{"compound": "V2S", "space_group": "P4/nmm", "system": "sheet, 3 layers", "method": "r²SCAN+D3(BJ)", "cleavage energy [J/m²]": 0.94}
{"compound": "ZrS2Br2", "space_group": "C2/m", "system": "sheet, 2 layers", "method": "HSE06+D3", "cleavage energy [J/m²]": 0.17}